| crystal | space group | case | method | average displacement of first-nearest-neighbor atoms away from the defect site [angstrom] | greatest distance moved by any host atom [angstrom] |
|---|---|---|---|---|---|
| HgInAlTe4 | I-4 | neutral Te-on-In antisite, 35-atom cell | DFT (PBEsol) | 0.204 | 0.300 |